DFT results

Within ωB97M-V//ωB97X-D3(BJ), the gas-phase dissociation CrO2(OH)(OiPr)⁻ → CrO2(OiPr) + OH⁻ (remark: not checked against measurements; the double hybrid and the other functionals disagree) is found to have a dissociation energy (T = 0 K) of 4.45 eV. the gas-phase dissociation MoO2(NH2)(iPr-amd)⁻ → MoO2(NH2)⁻ + iPr-amd (iPr-amd: N,N'-diisopropylacetamidinato) was studied in ωB97M-V//ωB97X-D3(BJ) (remark: not checked against measurements), where its dissociation energy (T = 0 K) equals 3.12 eV. Within ωB97M-V//ωB97X-D3(BJ), the gas-phase dissociation Ti(NHtBu)(OMe)3⁺ → Ti(OMe)3⁺ + NHtBu (remark: not checked against measurements) is found to have a dissociation energy (T = 0 K) of 2.55 eV. the gas-phase dissociation MgCp(CF3)⁺ → MgCp + CF3⁺ was studied in ωB97M-V//ωB97X-D3(BJ) (remark: not checked against measurements), where its dissociation energy (T = 0 K) equals 3.14 eV. Within ωB97M-V//ωB97X-D3(BJ), the gas-phase dissociation Co(CO)2(NO)(py)⁻ (in loosely held pieces) → Co(CO)2(py) + NO⁻ (py: pyridine) (remark: not checked against measurements; spin-contaminated) is found to have a dissociation energy (T = 0 K) of 2.51 eV.